Computed values

Calculations on Bi<sub>2</sub>Mg<sub>2</sub>Sr (space group P-3m1, #164) with r2SCAN+rVV10, quasi-harmonic to first order yield an average linear CTE at 300 K (r2SCAN) of 14.0 ppm/K, a mean linear CTE (300–1000 K, r2SCAN) of 14.5 ppm/K, a Grüneisen γ (300 K, r²SCAN) of 1.27 and a r2SCAN thermal pressure coefficient at 300 K of 1.58 MPa/K.
With a test of r2SCAN+U's magnetic order (no splitting calculated), we obtain for FeCu<sub>5</sub>O<sub>8</sub> (space group F-43m, #216) (remark: not an altermagnet) a mean altermagnetic spin-splitting energy calculated with the HSE06 hybrid functional of 0.000 eV.
Calculations on rock-salt germanium selenide with HSE06 with spin-orbit coupling yield a calculated band-gap energy of 0.12 eV. Experimentally, GeSe (orthorhombic distorted rocksalt, Pnma) has a band gap of 1.1 eV.
Calculations on Zn<sub>2</sub>CuCa<sub>2</sub>P<sub>3</sub> (space group P6<sub>3</sub>/mmc, #194) with r2SCAN+rVV10 yield a calculated density of 4.12 g cm⁻³, a ΔE vs. competing phases of -1 meV per atom and a cohesive energy E<sub>c</sub> of 3.73 eV per atom.
With r2SCAN+rVV10, we obtain for Li<sub>5</sub>AsSe<sub>4</sub>Cl<sub>2</sub> (space group Amm2, #38) a bulk elastic modulus of 29 GPa.
With G0W0 with spin-orbit coupling, we obtain for CaW2O7 (space group Cmc21) a calculated band-gap energy of 3.17 eV.
With r²SCAN, we obtain for Ca2Pd3Cu (space group R-3m) an atomic volume of 18.2 Å^3/atom.
With r2SCAN+U, we obtain for Ti<sub>4</sub>Fe<sub>6</sub>O<sub>15</sub> (space group P-1, #2) an atomic volume of 10.5 Å^3/atom.
With r²SCAN, we obtain for CuSc<sub>3</sub>Si<sub>3</sub> (space group C2/m, #12) an atomic volume of 17.0 Å^3/atom.
Calculations on KAsF<sub>6</sub> (potassium hexafluoroarsenate) (space group R-3, #148) with r²SCAN yield a bulk elastic modulus of 21 GPa.
With r²SCAN, we obtain for PtTaSi (space group Pnma, #62) a G of 82 GPa and a modulus of elasticity of 222 GPa.
With r²SCAN, we obtain for V2WMo (space group Fm-3m) a bulk elastic modulus of 248 GPa.